First-principles data

GGA-PBEsol run on monoclinic PtRu6Ta5 (C2/m, monoclinic), V_Ta^× defect (site 2 of 3), relative to the pure elements, supercell of 24 atoms (remark: doubtful: it relaxed to a cell whose proportions differ from the given one's by over 8%) finished: formation energy = 3.34 eV
DFT-LDA run on monoclinic In2KCsI4 (P2/m, monoclinic), K_In^× defect (site 2 of 2), relative to the pure elements, supercell of 32 atoms finished: formation energy = -2.36 eV
rev-vdW-DF2 run on monoclinic GeSi13 (Cm, monoclinic), V_Si^× defect (site 13 of 13), germanium-rich, 28 atoms/cell (remark: doubtful: it includes the strain energy of another functional's geometry) finished: formation energy = 3.26 eV
GGA-PBEsol run on monoclinic strontium iron niobate (P21/c, monoclinic), V_Sr^× defect, relative to the pure elements, supercell of 40 atoms (remark: not the ground state) finished: formation energy = 6.39 eV
r2SCAN meta-GGA run on tetragonal Ag5AuTe8 (I-4, tetragonal), Au_i^× defect, relative to the pure elements, supercell of 28 atoms finished: formation energy = 0.60 eV
r2SCAN meta-GGA run on monoclinic SnGe7Te8 (Pm, monoclinic), Te_Ge^× defect (site 1 of 5), relative to the pure elements, supercell of 32 atoms (remark: doubtful) finished: formation energy = 0.64 eV
r2SCAN+rVV10 run on beta-cobaltous sulfate, V_O^× defect (1-fold site), relative to the pure elements, supercell of 48 atoms (remark: not the ground state; doubtful: it includes the strain energy of another functional's geometry) finished: formation energy = 3.19 eV
GGA-PBEsol run on SrCaNiZn (R3m), neutral Ca-on-Zn antisite, 28-atom cell, from the pure elements finished: formation energy = 1.54 eV
r2SCAN+D3(BJ) run on orthorhombic SnIn3Ag12 (Fmmm, orthorhombic), Ag_In^× defect (site 1 of 2), relative to the pure elements, supercell of 32 atoms (remark: doubtful: it includes the strain energy of another functional's geometry) finished: formation energy = 0.18 eV
r2SCAN+rVV10 run on MgZnSeTe (R3m), neutral Se-on-Te antisite, 28-atom cell, from the pure elements (remark: doubtful: it includes the strain energy of another functional's geometry) finished: formation energy = -0.94 eV
PET-MAD-S 1.6 (machine-learned potential) run on tetragonal Co2RhNb (P4/mmm, tetragonal), Nb_Rh^× defect, relative to the pure elements, supercell of 32 atoms finished: formation energy = 1.33 eV
r2SCAN+SOC run on tetragonal Ir2BaBP (I4mm, tetragonal), B_P^× defect, relative to the pure elements, supercell of 25 atoms (remark: doubtful: it includes the strain energy of another functional's geometry) finished: formation energy = 1.02 eV